formula; symmetry; functional; remark; ΔE_f [eV/atom]; experimental value
trigonal ZrTa; P3̄m1; DFT-PBEsol; -; 0.24; -
tetragonal HfMoS₅; I4mm; r2SCAN+rVV10; doubtful: it includes the strain energy of another functional's geometry; -0.55; -
rhombohedral ordered ZnS₀.₅Se₀.₅; R3m; PBE+D3; -; -0.78; -
TiMoGe4; P2/c; DFT (LDA); doubtful: it includes the strain energy of another functional's geometry; -0.33; -
orthorhombic ordered Hf₀.₅Zr₀.₅Se₂; Pmmn; DFT (r2SCAN); doubtful: it includes the strain energy of another functional's geometry; -1.24; -
rhombohedral ordered GaAs₀.₆Sb₀.₄; R3m; DFT-PBEsol; -; -0.22; -
tetragonal BaCaNb₂O₆; P4/mmm; DFT (LDA); doubtful: it includes the strain energy of another functional's geometry; -3.23; -
ZrCoGe2Si2; R3m; DFT-PBE; -; -0.35; -
MgZn7O8; Pm; DFT-PBE; -; -1.55; -
CoPtNi6; P4/mmm; WC; doubtful: it includes the strain energy of another functional's geometry; -0.02; -
tetragonal Tb₂Mn₆P₅; I4/mmm; DFT-PBE; -; -0.79; -
orthorhombic HfZr₂GeS₈; Pmm2; DFT-PBEsol; -; -0.98; -
monoclinic CdMg₅O₆; Cm; DFT (LDA); -; -2.65; -
orthorhombic ScInAlN₃; Imm2; DFT (LDA); doubtful: it includes the strain energy of another functional's geometry; -1.39; -
cubic GaP; Pa3̄; PET-OMat-S (machine-learned potential); -; -0.25; GaP (cubic, F-43m): formation enthalpy -102 kJ/mol, or -0.529 eV/atom
monoclinic ordered Si₂.₅Ge₀.₅N₄; Cc; DFT-PBE; -; -0.92; -
monoclinic MgZn₅O₆; Cm; DFT (LDA); doubtful: it includes the strain energy of another functional's geometry; -1.91; -
NiZnN2Cl2; Amm2; DFT (LDA); doubtful: it includes the strain energy of another functional's geometry; 0.08; -
orthorhombic PtAgCuAl; Pmmm; LAK; doubtful: it includes the strain energy of another functional's geometry; -0.30; -
trigonal Rb₂ZrWCl₆; P3̄m1; optB88-vdW; -; -1.61; -
tetragonal PdIr₂Si₃; P4mm; SevenNet-l3i5 (machine-learned potential); doubtful: it relaxed to a cell whose proportions differ from the given one's by over 8%; -0.50; -
monoclinic RuPtCu₂Al₈; C2; DFT-PBEsol; doubtful: it includes the strain energy of another functional's geometry; -0.34; -
CuGeAl2Te5; P3m1; rev-vdW-DF2; -; -0.21; -
tetragonal Cs₂RbF₃; I4/mmm; DFT-PBEsol; -; -2.86; -